Q: What does G0W0 from r2SCAN give for SnGe₂Te₄ (space group R-3m) (start: r²SCAN)?
A: The G0W0 quasiparticle lifetime of electrons 2 eV above the Fermi level is 17.7 fs, the mean free path for inelastic scattering of 2 eV electrons at the G0W0 level is 9.8 nm, the τ_h at 2 eV (G₀W₀) is 4.4 fs, the hole λ_inel (2 eV, G₀W₀) is 3.2 nm and the mean free path for inelastic scattering of 5 eV electrons at the G0W0 level is 1.7 nm.

Q: What does Boltzmann equation in r2SCAN+U, with Mg's mass set to 200 give for MgCr₂O₄ (space group Fd-3m) (temperature: 600, mass of: Mg, mass: 200.0) (remark: without scattering by spins)?
A: The orientation-averaged phonon thermal conductivity at 600 K from the Boltzmann transport equation using r²SCAN+U and a modified mass for one element is 15.46 W m⁻¹ K⁻¹, the largest eigenvalue of the κ_l tensor at 600 K (Peierls–Boltzmann equation, r2SCAN+U, mass of one species rescaled) is 15.46 W m⁻¹ K⁻¹, the minimum over directions of the lattice thermal conductivity κ_l at 600 K from r2SCAN+U Boltzmann transport with mass substitution on one element is 15.46 W m⁻¹ K⁻¹, the lattice thermal conductivity anisotropy ratio κ_max/κ_min at 600 K (BTE, r2SCAN+U, one element's mass changed) is 1.00, the average κ_L without isotope scattering at 600 K (r2SCAN+U BTE, one element's mass changed) is 16.24 W m⁻¹ K⁻¹ and the a-axis phonon thermal conductivity κ_ph at T = 600 K (Boltzmann transport, r2SCAN with Hubbard U, one element's mass artificially changed) is 15.46 W m⁻¹ K⁻¹.

Q: What does HSE06 give for Ba₃Sr₂Ge₂N₆ (space group C2/m)?
A: The calculated minimum vertical gap between the valence and conduction bands is 2.40 eV, the theoretical density is 5.43 g cm⁻³ and the decomposition energy (negative if stable) is 112 meV atom⁻¹.

Q: What does r2SCAN+rVV10 give for the NaSiB₃(0001) surface (space group R-3m)?
A: The surface energy per unit area is 1.4 J/m^2.

Q: What does r2SCAN give for HgCdZn (space group I4mm)?
A: The theoretical density is 10.24 g cm⁻³, the decomposition energy (negative if stable) is 79 meV atom⁻¹, the cohesive energy per atom is 0.92 eV atom⁻¹ and the DOS at the Fermi level is 0.28 per eV per atom.

Q: What does vdW-DF-cx give for Zn₂GaAl₂ (space group I4/mmm)?
A: The formation energy from the elements is 0.0 eV atom⁻¹.

Q: What does r2SCAN give for the Hg₂GaSCl₂(111) surface (space group C2/m)?
A: The VBM depth below vacuum is 5.8 eV.

Task: estimate the r2SCAN result for LiWSbO₆ (space group Pbcn).
Answer: V/N 11 Å3/atom

Q: What does r2SCAN give for ZnIn₆SiAs₂Se₉ (space group P3m1)?
A: The ion-clamped dielectric constant is 6.53.

Task: estimate the r2SCAN result for TiTa (space group P4/nmm).
Answer: formation energy from the elements 0.1 eV atom⁻¹

Q: What does r2SCAN give for Be₅Si₃ (space group Cmcm)?
A: The formation energy from the elements is 0.3 eV atom⁻¹.

Task: estimate the r2SCAN result for CaGdCo₄As₄ (space group P4/mmm).
Answer: theoretical density 7.60 g cm⁻³, decomposition energy (negative if stable) 38 meV atom⁻¹, cohesive energy per atom 4.29 eV atom⁻¹ and DOS at the Fermi level 0.40 per eV per atom

Q: What does r2SCAN give for the CaLaPt(210) surface (space group P4/mmm)?
A: The surface energy per unit area is 0.8 J/m^2.

Task: estimate the r2SCAN result for W4FeB4 (space group C2/m).
Answer: theoretical density 14.90 g cm⁻³, decomposition energy (negative if stable) 9 meV atom⁻¹, cohesive energy per atom 7.18 eV atom⁻¹ and DOS at the Fermi level 0.39 per eV per atom

Q: What does HSE06 give for Cs₂PbGe (space group Ibca)?
A: The calculated band-gap energy is 1.1 eV.

Task: estimate the PBEsol result for Fe2Ga3N5 (space group I-4m2).
Answer: net spin moment 0.0 μB/atom